Formula & Space group & System & Theory & Result \\
\hline
Nb₂Pd & Fmmm, No. 69 & - & mBEEF & density of states within about 0.2 eV of the Fermi level 0.697 states/eV per atom; mean Fermi velocity 5.216 10⁵ m/s \\
Ti5Si3O & P63/mcm & neutral Si vacancy, 36-atom cell & r²SCAN+rVV10 & density of states within about 0.4 eV of the Fermi level 0.570 states/eV per atom \\
HfPdNiAl(112̄0) & P6̄m2, No. 187 & 10.4 Å slab & GGA-PBEsol & work function 4.48 eV \\
Zr₅In₃ & P6₃/mcm, No. 193 & Oᵢ×, In-rich limit, 32-atom supercell & r2SCAN meta-GGA & formation energy -5.89 eV \\